{"compound": "Ti2Nb5Mo", "space_group": "I4/mmm", "system": "Hf substituting for Nb (14-fold site), 1 in 20", "method": "HSE06", "substitution energy [eV]": 0.23}
{"compound": "LaAuSi", "space_group": "#187", "system": "K incorporated on the La sublattice (K_La), 1 in 8", "method": "PET-OMAD-S (machine-learned potential)", "substitution energy [eV]": 2.42}
{"compound": "FeCu₂Al₄", "space_group": "#166", "method": "PBEsol", "energy of formation [eV/atom]": -0.28}
{"compound": "Zr4RhCu3", "space_group": "R-3m", "system": "neutral Zr vacancy (14-fold site), 32-atom cell, from the pure elements", "method": "PBEsol", "remark": "doubtful: this method may have relaxed the cell to another structure than the given one", "defect formation energy [eV]": 2.20}
{"compound": "MgBi2O6", "space_group": "P42/mnm", "system": "Ir substituting for Bi, 1 in 8", "method": "LDA", "remark": "doubtful: it includes the strain energy of another functional's geometry", "substitution energy [eV]": 0.53}
{"compound": "Y₂TeSe", "space_group": "#99", "system": "(110) face, 8.7 Å film", "method": "PET-OMAD-S (machine-learned potential)", "remark": "doubtful", "surface energy [J/m2]": 0.37}
{"compound": "La₃PdPt₃Ga₄", "space_group": "#44", "method": "PET-MAD-S 1.6 (machine-learned potential)", "bulk modulus [GPa]": 86}
{"compound": "TaCrAlC", "space_group": "#186", "system": "(101̄0) face, 12.9 Å film", "method": "PET-OMat-S (machine-learned potential)", "surface energy [J/m2]": 2.61}
{"compound": "wolframite-type nickel molybdate", "space_group": "#13", "system": "F incorporated on the O sublattice (F_O) (next to 1 Mo and 2 Ni), 1 in 16", "method": "PBEsol", "remark": "not the ground state", "net spin moment of the cell [μB]": 7, "largest spin moment on one atom [μB]": 1.413}
{"compound": "AgCu₂Cl₄", "space_group": "#111", "method": "HSE06", "remark": "doubtful: the run may have ended in a false, metastable or unconverged electronic or spin state", "density of states within about 0.4 eV of the Fermi level [states/eV per atom]": 0.233, "spin polarisation near the Fermi level [%]": -99.85, "largest spin moment on one atom [μB]": 0.354}
{"compound": "Y₂GeSb", "space_group": "#63", "method": "PBEsol", "bulk modulus [GPa]": 71}
{"compound": "Hf₂Ta₂AlC₃", "space_group": "#194", "system": "Zr incorporated on the Hf sublattice (Zr_Hf), 25% Zr", "method": "r²SCAN", "lattice constant a [Å]": 3.195, "lattice constant c [Å]": 24.47, "mean distance from the doped site to its 6 nearest neighbours [Å]": 2.328, "change in volume per atom [%]": 0.571}